Compound & Case & Method & Remark & ⁷¹Ga C_Q [MHz] & Asymmetry parameter η of the electric field gradient tensor \\
\hline
InGaZnO$_{4}$ (amorphous) & Ga atom (bonded to 4 O; 3.49 Å from the defect) at an O vacancy (charge 0; the missing O was bonded to 1 In and 3 Zn; nearest metals In at 1.6 Å, Zn at 1.8 Å, Zn at 2.2 Å, Zn at 2.6 Å and In at 3.2 Å) & DFT (r2SCAN) & such values missed their lab check; a learned potential made the glass & 19.5 & 0.28 \\